HfZr₂O₆ (P3̄m1, no. 164) (under 2 GPa pressure) was studied in GGA-PBE, where its cell parameter a equals 3.600 angstrom, its c-axis lattice parameter equals 8.820 angstrom, its density equals 7.666 g/cc and its average nearest-neighbour interatomic distance equals 2.199 angstrom. RhPtO₄ (Pmmm, no. 47) (under biaxial strain of +1.2% in the (001) plane) was studied in GGA-PBE, where its cell parameter a equals 3.205 angstrom, its lattice parameter b equals 6.522 angstrom, its c-axis lattice parameter equals 6.413 angstrom, its density equals 8.967 g/cc, its average nearest-neighbour interatomic distance equals 1.998 angstrom and its minimum first-shell coordination distance d_min of Rh equals 1.977 angstrom. Sr₂ScCrO₅ (Ima2, no. 46) was studied in PBE+U, where its cell parameter a equals 15.85 angstrom, its lattice parameter b equals 5.896 angstrom and its c-axis lattice parameter equals 5.747 angstrom. ordered CsSn₀.₅Ge₀.₅I₃ (P4/m, no. 83) (-2% uniaxial strain parallel to [001]) was studied in GGA-PBE, where its cell parameter a equals 8.644 angstrom, its c-axis lattice parameter equals 6.121 angstrom, its density equals 4.424 g/cc, its average nearest-neighbour interatomic distance equals 3.230 angstrom, its minimum first-shell coordination distance d_min of Ge equals 3.006 angstrom and its distance from Ge to its farthest first-shell neighbor equals 3.061 angstrom.